First-principles data

Within r2SCAN, the (111) face of orthorhombic nickel monogermanide (NSP calculation) is found to have a workfunction of 4.66 eV.